Calculated properties

Q: What does r²SCAN give for N solute atom at the Σ3 (111) symmetric tilt grain boundary about [1-10] in fcc Ir (Γ = 1/0.77 atoms/nm²) (remark: not checked against measurements)?
A: The EFS^seg (interstitial site in bulk Ir, solute unmoved by the cleavage, negative = binding) is -2.95 eV.

Q: What does r²SCAN give for H at the Ir(111)/TiN(111) coincidence interface with N-terminated TiN (area per solute 1.02 nm², supercell with 16:13 surface cells, rotation angle 13.9°, in-plane strains in TiN of 0.8% and 0.8%) (remark: not checked against measurements; an idealized interface, with no sites tried inside the TiN)?
A: The E_seg^FS, interstitial solute from bulk Ir to the Ir fracture surface (negative = bound) is -1.86 eV.

Q: What does r²SCAN give for C at the Ir(111)/N-terminated wurtzite AlN(000-1) coincidence interface (area per solute 0.77 nm², supercell with 4:3 surface cells, rotation angle 30°, in-plane strains in AlN of 1% and 1%) (remark: not checked against measurements; an idealized interface, with no sites tried inside the AlN; includes a transfer of charge that parted faces wouldn't have)?
A: The fracture-surface segregation energy of an interstitial solute relative to bulk Ir, solute on the AlN side (negative if bound) is -3.49 eV.